crystal & symmetry & system & theory & mean Fermi velocity v$_{F}$ [×10⁵ m/s] \\
\hline
BaRh$_{2}$B$_{2}$ & I4/mmm & geometry optimized at the r²SCAN level & r2SCAN + SOC & 5.61 \\
Zr$_{5}$Pb$_{3}$Te & P6$_{3}$/mcm & geometry optimized at the r²SCAN level & DFT-r2SCAN & 3.89 \\
LuNiGa$_{4}$ & Cmcm & r2SCAN-optimized geometry with lattice parameters a < c < b & LAK & 7.86 \\
La$_{2}$Ru$_{3}$Ge$_{5}$ & Ibam & r²SCAN geometry, c < a < b setting & DFT-HSE06 & 4.65 \\
YHg & Pm-3m & r2SCAN structure & DFT-r2SCAN & 6.11 \\
CaPdPb & P$\bar{6}$2m & geometry optimized at the r²SCAN level & DFT-PBEsol & 5.43 \\
L12 NbRu$_{3}$ & Pm$\bar{3}$m & geometry optimized at the r²SCAN level & DFT-HSE06 & 7.48 \\
Li2PtGa & F-43m & r2SCAN structure & LAK & 10.3 \\
HfSb & P2$_{1}$3 & geometry optimized at the r²SCAN level & DFT-PBEsol & 5.84 \\
WAl$_{4}$ & Cm & r²SCAN geometry, c < a < b setting & LAK & 3.77 \\
LaPd$_{2}$Ge$_{2}$ & I4/mmm & geometry optimized at the r²SCAN level & r2SCAN + SOC & 6.63 \\
LaRhIn & P$\bar{6}$2m & geometry optimized at the r²SCAN level & DFT-HSE06 & 4.52 \\